Formula; Symmetry; Functional; Remark; E − E(I-4m2 ordering) [meV per atom]
HfZrGa2; No. 109; r²SCAN; -; 0.181
BaMgAg2Al; C2; N12; doubtful: it includes the strain energy of another functional's geometry; 0.007
SrMgZnSi2; I-4; SCAN+rVV10; doubtful: it includes the strain energy of another functional's geometry; 4.877
InGa2Al2P5; Imm2; TM; doubtful: it includes the strain energy of another functional's geometry; -0.958
Sc4SiPS2; Cccm; BEEF-vdW; doubtful: it includes the strain energy of another functional's geometry; 1.032
RbNaCdTe2; No. 8; LDA; doubtful: it includes the strain energy of another functional's geometry; 12.21
BaZnGa2Ge; C2; optB88-vdW; doubtful: it includes the strain energy of another functional's geometry; -10.15
CaCoRuGe2; No. 5; PBEsol; -; -2.955
ScRhCoSi2; No. 22; BEEF-vdW; doubtful: it includes the strain energy of another functional's geometry; -6.823